DFT results

Ca8Sn3GeP8 (P1) by PET-OMat-S (machine-learned potential) (remark: without LO-TO splitting) => maximum zone-center phonon frequency (no LO-TO splitting) 305 cm-1
copper(II) hexafluorotitanate (CuTiF6) (P-31c) by SevenNet-l3i5 (machine-learned potential) (remark: without LO-TO splitting) => maximum zone-center phonon frequency (no LO-TO splitting) 594 cm-1
NiPtOCl2 (C2/c) by DFT-PBEsol (remark: without LO-TO splitting) => maximum zone-center phonon frequency (no LO-TO splitting) 684 cm-1
LaNi2In (Amm2) by SevenNet-l3i5 (machine-learned potential) (remark: without LO-TO splitting) => maximum zone-center phonon frequency (no LO-TO splitting) 201 cm-1